Calculated properties

Task: estimate the PBEsol result for CdZn5S4Te2 (Cm).
Answer: mean electron mass 0.13 m_e

Q: What does PBEsol give for SrCuLaSe3 (P21/m)?
A: The mean electron mass is 0.55 m_e.

Task: estimate the PBEsol result for Ca2MgS3 (P-3m1).
Answer: mean electron mass 0.43 m_e

Q: What does r2SCAN give for MgTl2SiTe4 (I-42m)?
A: The mean electron mass is 0.42 m_e.

Task: estimate the optB88-vdW result for Cs4Ag2PAs (Amm2) (remark: doubtful).
Answer: mean electron mass 0.39 m_e

Task: estimate the r2SCAN result for Rb3KPo2 (P-4m2).
Answer: mean electron mass 0.28 m_e

Q: What does GLLB-SC give for Ba2CN2I2 (C2/m) (remark: doubtful)?
A: The mean electron mass is 0.73 m_e.

Q: What does r2SCAN+D3(BJ)-ATM give for InGaAl2P3Sb (Cm)?
A: The mean electron mass is 0.28 m_e.

Task: estimate the PBEsol result for Cd5S3Te2 (C2).
Answer: mean electron mass 0.08 m_e

Q: What does r2SCAN+D4 give for Cd2ZnSeSTe (C2)?
A: The mean electron mass is 0.12 m_e.

Q: What does r2SCAN give for AgAlSiTeSe3 (P1)?
A: The mean electron mass is 0.24 m_e.

Q: What does PBEsol give for AuAgF6 (R-3) (remark: doubtful: two programs disagree under PBEsol)?
A: The mean electron mass is 1.06 m_e.

Q: What does PBEsol give for MgYNO (P4/mmm)?
A: The mean electron mass is 0.24 m_e.

Task: estimate the PBEsol result for Ba5V4O15 (P-3m1).
Answer: mean electron mass 1.12 m_e

Task: estimate the rSCAN result for HfPdPb (F-43m).
Answer: mean electron mass 0.51 m_e

Q: What does PBEsol give for Rb4HCl2Br (P2/m) (remark: doubtful)?
A: The mean electron mass is 0.90 m_e.